AuAg3Pd4V4 (space group #5) by GGA-PBEsol (remark: doubtful) → formation enthalpy -0.04 eV per atom
Al3GaIn2Sb6 (space group #25) by r²SCAN → unit-cell parameter a 4.449 Å, cell parameter along the b axis 13.35 Å, unit-cell parameter c 6.293 Å
CaLa2Zn (space group Immm), (001) surface, 12.3 Å film by r²SCAN+SOC → mean density of states in a window of roughly ±0.2 eV centred on E_F 1.284 states/eV per atom
Ti2PBi (space group #194), (11-20) slab, 9.1 Å thick film by r²SCAN → calculated band gap 0.00 eV
rock-salt GaP (space group Fm-3m), neutral P-on-Ga antisite, 32-atom cell, Ga-rich by GGA-PBEsol → ΔE_f 0.36 eV
Pt5Sc2Ge (space group #55), Au replacing Pt (site 2 of 3), 5% Au doping by GGA-PBEsol → mean density of states in a window of roughly ±0.4 eV centred on E_F 0.516 states/eV per atom
Ge3Si5 (space group I-42m) by GGA-PBEsol → average volume per atom 20.9 Å3/atom
MnCrF5 (space group C2/c), Al substituting for Mn, 1 in 4 by DD-RSH-CAM → calculated HOMO-LUMO gap 2.279 eV, net spin magnetization integrated over the cell 28 Bohr magnetons, highest spin magnetic moment among all atomic sites 4.446 Bohr magnetons
Ti3Br5Cl (space group #8) by PET-OMat-S+D3(BJ) (machine-learned potential) → average volume per atom 21.8 Å3/atom
GaAu4Hf (space group #65), (100) slab, 7.3 Å thick film by r²SCAN → mean density of states in a window of roughly ±0.2 eV centred on E_F 0.439 states/eV per atom
Pt4Rh4V (space group #139) by GGA-PBEsol → average volume per atom 14.0 Å3/atom
CuRhZrSi2 (space group #119), (100) slab, 7.5 Å thick film by PET-MAD-S 1.6 (machine-learned potential) → E_surf 2.18 J m⁻²
HgCu2SiS4 (space group #121) by GGA-PBEsol → average volume per atom 18.8 Å3/atom
K4BeP2 (space group R-3m), Sb substituting for P, 1 in 14 by r²SCAN → unit-cell parameter a 5.599 Å, unit-cell parameter c 25.34 Å, average nearest-neighbor distance at the doped site 2.280 Å, relative change in volume per atom 1.811 %
MoCu2Br6, freestanding sheet by HISS → electron affinity 5.95 eV
Ag6InGa8 (space group R-3), neutral Ga-on-Ag antisite, 30-atom cell, from the pure elements by PET-MAD-S 1.6 (machine-learned potential) → ΔE_f 0.32 eV
In4Ag (space group #139), neutral Ag monovacancy, calculated in a cell of 25 atoms by r²SCAN → average outward displacement of the defect's nearest neighbors -0.064 Å, maximum change in position of a host atom 0.164 Å
Sc7Te (space group Cmcm), S substituting for Te, 1 in 4 by GGA-PBEsol (remark: doubtful: it relaxed to a cell whose proportions differ from the given one's by over 8%) → mean density of states in a window of roughly ±0.4 eV centred on E_F 1.326 states/eV per atom
Al2Sc3YN6 (space group #10), neutral Sc monovacancy (site 2 of 2), vs. pure elements, 24 atoms/cell by r²SCAN (remark: doubtful: a reported test of magnetic order or of stability may not show what is said of it) → ΔE_f 8.60 eV
CrV4Ti (space group #12), (010) slab, 10.4 Å thick film by r²SCAN+rVV10 → work function φ 4.73 eV
MgLaZnIn2 (space group I-4m2), neutral In vacancy, 25-atom cell, from the pure elements by LDA (remark: doubtful: it includes the strain energy of another functional's geometry) → ΔE_f 1.15 eV
NaCuBrI (space group P3m1), (11-20) surface, 10.8 Å film by r²SCAN → IP 4.56 eV
Ga4In4PSb7 (space group #6), Pb replacing Ga (site 1 of 4), on 1 of 8 sublattice sites by OFR2 (remark: doubtful: it includes the strain energy of another functional's geometry) → substitution energy 1.00 eV
Na2SnF6 (sodium hexafluorostannate(IV)) (space group #162), Hg replacing Na, on 1 of 6 sublattice sites by LDA (remark: doubtful) → net spin magnetization integrated over the cell 0.409 Bohr magnetons, highest spin magnetic moment among all atomic sites 0.176 Bohr magnetons
HgTl2Se2 (space group #55), (010) slab, 22.8 Å thick film by r²SCAN → IP 5.27 eV
Mo3As2P (space group #155) by GGA-PBEsol → mean density of states in a window of roughly ±0.4 eV centred on E_F 0.449 states/eV per atom, energy of mixing ΔE_mix (reference states: MoP and MoAs, both in space group P-6m2) 16.74 meV per atom
Zn5Pd, (010)-oriented film, approx. thickness 12 Å, Mg instead of the outermost Zn by GGA-PBEsol → work function φ 3.48 eV
In2KCsF6 (space group #146) by HSE → formation enthalpy -2.58 eV per atom
Al3GaPt4Sr2 (space group #21), La replacing Sr, on 1 of 6 sublattice sites by GGA-PBEsol → mean density of states in a window of roughly ±0.4 eV centred on E_F 0.527 states/eV per atom
In2Cs4SeCl9 (space group #8), far configuration by r²SCAN → net spin magnetization integrated over the cell 2 Bohr magnetons, highest spin magnetic moment among all atomic sites 0.636 Bohr magnetons
ordered ZrIn0.5Al0.5 (space group #139), Cd replacing Al, on 1 of 8 sublattice sites by r²SCAN → substitution energy 0.54 eV
Ti2AlKO6 (space group #15) by vdW-DF3-opt2 (remark: doubtful) → m_h* (harmonic average over directions) 2.311 mₑ